Computed values

Q: What does SevenNet-0 (machine-learned potential) give for orthorhombic HfScB4 (Immm, #71)?
A: The VRH shear modulus G is 91.02 GPa, the VRH Young's modulus is 236.0 GPa, the highest Γ-point phonon frequency of the simulation cell is 652.4 1/cm, the energy relative to the composition-weighted average of HfB2 and ScB2 in their P6/mmm forms is -8.400 meV atom⁻¹, the polycrystalline Poisson's ratio ν (Hill average) is 0.296 and the polycrystalline longitudinal elastic wave velocity v_l is 6.525 km/s.

Task: estimate the PET-OMat-S (machine-learned potential) result for Sc4Al3Ru (Im-3m).
Answer: VRH shear modulus G 58.13 GPa, VRH Young's modulus 144.4 GPa, highest Γ-point phonon frequency of the simulation cell 377.6 1/cm, energy relative to the composition-weighted average of ScRu and ScAl in their Pm-3m forms -43.38 meV atom⁻¹, polycrystalline Poisson's ratio ν (Hill average) 0.242 and polycrystalline longitudinal elastic wave velocity v_l 6.475 km/s

Task: estimate the Stillinger-Weber (force field) result for trigonal Hg3Zn3Se3Te2S (P31m, #157).
Answer: VRH shear modulus G 23.56 GPa, VRH Young's modulus 62.63 GPa, highest Γ-point phonon frequency of the simulation cell 407.4 1/cm, energy relative to the composition-weighted average of HgZnSeTe and HgZnSeS in their P3m1 forms -6.621 meV atom⁻¹, polycrystalline Poisson's ratio ν (Hill average) 0.329 and polycrystalline longitudinal elastic wave velocity v_l 3.671 km/s

Q: What does MACE-MPA-0 (machine-learned potential) give for monoclinic Cd2Zn4S3Se3 (Cm, #8)?
A: The VRH shear modulus G is 22.09 GPa, the VRH Young's modulus is 58.32 GPa, the highest Γ-point phonon frequency of the simulation cell is 291.5 1/cm, the polycrystalline Poisson's ratio ν (Hill average) is 0.320, the polycrystalline longitudinal elastic wave velocity v_l is 4.190 km/s and the transverse acoustic velocity v_T in polycrystalline form is 2.155 km/s.

Q: What does PET-OMAD-S (machine-learned potential) give for trigonal Ti2TaW3 (P3m1, #156)?
A: The VRH shear modulus G is 58.37 GPa, the VRH Young's modulus is 159.5 GPa, the C11 is 277.8 GPa, the C12 is 169.9 GPa, the C13 is 154.7 GPa and the C33 is 272.1 GPa.

Task: estimate the PET-OMat-S (machine-learned potential) result for cubic CsRbMnHgF6 (F-43m, #216) (remark: doubtful: the cell is unstable against strain in DFT).
Answer: VRH shear modulus G 19.89 GPa, VRH Young's modulus 53.19 GPa, polycrystalline Poisson's ratio ν (Hill average) 0.337, polycrystalline longitudinal elastic wave velocity v_l 3.881 km/s, transverse acoustic velocity v_T in polycrystalline form 1.924 km/s and Debye temperature from elastic wave velocities 244.5 K

Task: estimate the LDA result for rocksalt CsBr (Fm-3m, #225).
Answer: VRH shear modulus G 6.85 GPa, VRH Young's modulus 18.20 GPa, C11 44.38 GPa, C12 4.36 GPa, C44 2.67 GPa and polycrystalline Poisson's ratio ν (Hill average) 0.329
Measurements on CsBr (Pm-3m) find a shear modulus of 8.9 GPa (polycrystal, 293 K, Hill average computed from single-crystal elastic constants) and a Young's modulus of 22.7 GPa (polycrystal, 260 K, Hill average computed from single-crystal elastic constants). Measurements on CsBr (cubic, Pm-3m) find a Poisson's ratio of 0.26 (293 K, polycrystal average from single-crystal data).

Task: estimate the PET-OMat-S (machine-learned potential) result for orthorhombic TiPdSi2 (Pmc2_1, #26).
Answer: VRH shear modulus G 45.32 GPa and VRH Young's modulus 122.6 GPa

Q: What does PET-OMat-S+D3(BJ) (machine-learned potential) give for Na4Se5S (Cm)?
A: The VRH shear modulus G is 11.47 GPa, the VRH Young's modulus is 30.21 GPa, the highest Γ-point phonon frequency of the simulation cell is 313.4 1/cm, the energy relative to the composition-weighted average of Na2S3 and Na2Se3 in their Cmc21 forms is 21.00 meV atom⁻¹, the polycrystalline Poisson's ratio ν (Hill average) is 0.317 and the polycrystalline longitudinal elastic wave velocity v_l is 3.392 km/s.

Task: estimate the MACE-MPA-0 (machine-learned potential) result for CdZnW2O8 (P2).
Answer: VRH shear modulus G 39.53 GPa and VRH Young's modulus 106.6 GPa

Task: estimate the PET-OMAD-S (machine-learned potential) result for Sr4Te3Se (Pm-3m).
Answer: VRH shear modulus G 22.40 GPa, VRH Young's modulus 56.31 GPa, energy relative to the composition-weighted average of SrTe and SrSe in their Fm-3m forms 26.59 meV atom⁻¹, polycrystalline Poisson's ratio ν (Hill average) 0.257, polycrystalline longitudinal elastic wave velocity v_l 3.744 km/s and transverse acoustic velocity v_T in polycrystalline form 2.140 km/s

Q: What does MACE-MPA-0 (machine-learned potential) give for rhombohedral Al2AsSb (R3m, #160)?
A: The VRH shear modulus G is 27.75 GPa, the VRH Young's modulus is 72.21 GPa, the C11 is 102.0 GPa, the C12 is 39.61 GPa, the C13 is 37.23 GPa and the C33 is 112.9 GPa.